First-principles data

Task: estimate the r²SCAN (VASP) result for P on C's site at the triple Shockley stacking fault (5,3) on (0001) in SiC (P63mc) (4H polytype, Zhdanov numbers counted towards the Si face, charge +1).
Answer: Bader charge of P (on the site nearest the fault plane) -2.1 e, shortest P-Si distance (on the site nearest the fault plane) 2.143 Å, displacement of P off its site (on the site nearest the fault plane) 0.02 Å, Bader charge of P (far from the fault) -2.1 e, shortest P-Si distance (far from the fault) 2.143 Å and displacement of P off its site (far from the fault) 0.03 Å

Task: estimate the r2SCAN result for hexagonal close-packed Ru(10-10) with one Ta adsorbate per cell (cleavage plane chosen to leave the surface layer 0.78 Å above the adjacent layer, periodic surface cell of 92 Å²).
Answer: mean Ru-Ta bond length between added atoms and the substrate 2.49 Å

Task: estimate the harmonic transition-state theory on optB88-vdW//rev-vdW-DF2 result for the Langmuir–Hinshelwood step HCOOH* + F* → HCOO* + HF* on the (110) surface of Mo precovered with 7.1 F per nm² (periodic surface cell of 1.12 square nanometres) (remark: the same calculation in rev-vdW-DF2 missed its lab check on clean surfaces' barriers; the layer rearranges into a higher form than its reference, and a lower one may exist; an adsorbed state may be short-lived).
Answer: log10 of the backward rate constant in s⁻¹ (300 °C, per site at unit coverages) 12.8

Q: What does B3LYP-D4/C-PCM give for the first transition state in the aqueous cleavage of the Si-Si bond of Si(SiH3)(PH2)(OH)-SiH3 (a cluster model of silicon with phosphorus) by OH⁻ (3 further explicit waters, etchant at 1 mol/L, associative path; at this point: Si-O forms)?
A: The Si-Si distance (bond to the leaving group) is 2.341 Å, the magnitude of the imaginary frequency is 102 cm-1, the Si-O distance (forming bond) is 2.438 Å and the angle between the forming bond and the bond to the leaving group is 79 degrees.

Task: estimate the HSE06-D3(BJ)//r²SCAN+rVV10 result for the reaction [C6H13S]* + MoO2Cl2 → Cl* + [C6H13S]MoO2Cl at a full inhibitor layer of hexanethiol (bound by HexSH + OH* → C6H13S* + H2O; 4.5 per nm²), less one molecule per cell, on amorphous Al2O3 with 7.2 OH per nm² (1.11 nm² cell) (remark: not checked against measurements; one patch of a glass that a learned potential made; the separated products may be too high; the slab has a lower form).
Answer: reaction energy (from the separated reactants to the separated products) 0.41 eV

Task: estimate the transition-state theory on HSE06-D3(BJ)//r²SCAN+rVV10 result for MoCl5 adsorbed on a full inhibitor layer of ethanol (bound by EtOH + OH* → C2H5O* + H2O; 5.9 per nm²) on non-crystalline HfO2 with 6.7 surface OH groups per square nanometer (1.19 nm² supercell, gas pressure 10 Pa) (remark: not checked against measurements; its electronic state is in doubt; one patch of a glass that a learned potential made; with estimated vibrations).
Answer: log10 of the equilibrium fractional coverage by the intact molecule, ignoring reactions (400 °C) -7.8

Task: estimate the r²SCAN + Boltzmann transport with a constant mean free path result for BaZn2Si2 (I4/mmm) (r2SCAN structure) (remark: not checked against measurements).
Answer: transverse orbital magnetoresistance Δρ/ρ (averaged over three axes, with field times mean free path at 100 T nm) 3.6 %, transverse orbital magnetoresistance Δρ/ρ (averaged over three axes, with field times mean free path at 1000 T nm) 69 %, longitudinal orbital magnetoresistance Δρ/ρ (averaged over three axes, with field times mean free path at 100 T nm) 2.2 % and longitudinal orbital magnetoresistance Δρ/ρ (averaged over three axes, with field times mean free path at 1000 T nm) 25 %

Q: What does optB88-vdW//rev-vdW-DF2 give for the reaction Ir(CH3C(O)CC(CH3)O)* → Ir* + CH3C(O)CC(CH3)O* on Ir(211) (remark: the same calculation in rev-vdW-DF2 missed its lab check; no saddle, and the path may rise further)?
A: The energy of the proposed path's top above the adsorbed reactant is 0.39 eV.

Q: What does CCSD(T)//PBE0-D3(BJ) give for the gas-phase reaction NbF4(OtBu) → NbF4 + OtBu (remark: not checked against measurements)?
A: The bond dissociation enthalpy at 298 K is 409.3 kJ/mol.

Task: estimate the r²SCAN-D4/SMD//B3LYP-D4 with 12 explicit outer waters result for the formation of [SnF(OH)3(H2O)2] and H2O from [Sn(OH)4(H2O)2] and HF in aqueous solution (remark: not checked against measurements, and ωB97M-V/SMD's mean absolute error on binding constants is 1.8 log units).
Answer: log10 of the equilibrium constant at 25 °C 2.6

Task: estimate the rev-vdW-DF2 result for an adlayer of atomic Si on Si-terminated MnP-type RhSi(011) (axes b < a < c) (periodic surface cell of 1.58 square nanometres) (remark: not checked against measurements; lies above a mixture of thinner and denser layers in rev-vdW-DF2).
Answer: mean formation energy per adsorbate (5.1 per nm², against SiH4(g) and H2(g)) -0.35 eV

Q: What does ωB97M-V//r²SCAN+rVV10 give for Co(CO)3(NO)/monolayer MoS2, freestanding (molecular adsorption, coverage 0.72 nm⁻²) (remark: not checked against measurements)?
A: The adsorption energy (negative if bound) is -0.46 eV.

Q: What does optB88-vdW//rev-vdW-DF2 give for the reaction Ta(CH3)3Cl2* → Ta(CH2)(CH3)2Cl2* + H* on Si-terminated TaSi2(10-12) (remark: this method puts whole depositions too far uphill)?
A: The reaction energy (each species adsorbed separately) is -0.47 eV.

Task: estimate the r²SCAN+rVV10 result for polar orthorhombic (Pca21) Hf0.5Zr0.5O2 with Cd on 3.12% of the cation sites and compensating vacancies on 1.56% of the O sites (σ = 0, Zr16Hf15CdO63 SQS (one configuration), homogeneous P reversal through P4_2/nmc).
Answer: volume per cation site (at the transition state) 33.64 Å³ and calculated band gap (at the transition state) 4.01 eV

Task: estimate the optB88-vdW//r²SCAN+rVV10 result for the reaction [C5H7O2]* + Ru(EtCp)2 → EtCp* + [C5H7O2]Ru(EtCp)* (Ru(EtCp)2 = bis(ethylcyclopentadienyl)ruthenium) at a full inhibitor layer of acetylacetone (enol) (bound by Hacac + OH* → C5H7O2* + H2O; 2.8 per nm²) on Cu2O(100) with 5.6 bridging OH per 100 Å² (model for the native oxide on copper) (1.43 nm² periodic slab model) (remark: not checked against measurements; from a constrained structure, not a true saddle; the constraint may raise the top).
Answer: transition-state energy (relative to the separated reactants) 2.52 eV and activation barrier (from the adsorbed state) 3.36 eV

Q: What does rev-vdW-DF2 give for adsorbed CH3 on the NH-terminated TiN(111) surface, with NH groups occupying all of the next N positions (molecular adsorption, coverage 1.08 nm⁻²) (remark: not checked against measurements; an idealized termination; at best metastable, as a reacted form is lower in r2SCAN+rVV10; a bond of the surface opens)?
A: The adsorption energy (negative if bound) is -1.58 eV.